Q: What does DFT-HSE06 give for the V$_{Ga}$–V$_{N}$ pair in gallium mononitride (charge +1, spin 1/2, about C1 symmetry, nucleus: Ga with 4 N at 1.94 to 1.95 Å, 3.5 Å from the atom with the most spin)?
A: The ⁶⁹Ga quadrupole coupling constant is -2.26 MHz, the electric field gradient asymmetry parameter is 0.37, the N↑ − N↓ in the atom's Voronoi cell is -0.002 electrons and the p-projected spin magnetization within the atom's PAW sphere is -0.001 electrons.

Task: estimate the DFT-HSE06 result for N on O's site next to a vacancy of O in beta-Ga2O3 (C2/m) (charge +2, spin 1/2, on the O site with 4 Ga at a mean 2.01 Å and the O site with 3 Ga at a mean 1.87 Å, about C1 symmetry, nucleus: Ga with 4 O at 1.83 to 1.87 Å, 3.33 Å from the atom with the most spin).
Answer: ⁶⁹Ga quadrupole coupling constant -16.9 MHz, electric field gradient asymmetry parameter 0.66, N↑ − N↓ in the atom's Voronoi cell -0.001 electrons and p-projected spin magnetization within the atom's PAW sphere -0.001 electrons

Task: estimate the DFT-HSE06 result for the point defect N$_{O}$ in monoclinic indium gallium zinc oxide (P2/m, no. 10) (Ga and Zn ordered in rows, charge 0, spin 1/2, on the O site with 2 Ga and 2 Zn at a mean 2.03 Å, about Cs symmetry, nucleus: Ga with 4 O at 1.87 to 2.20 Å and 1 N at 1.92 Å, 1.92 Å from the atom with the most spin, mean of 2 alike) (remark: the sign means little, as η is near 1).
Answer: ⁶⁹Ga quadrupole coupling constant 19.7 MHz and electric field gradient asymmetry parameter 0.95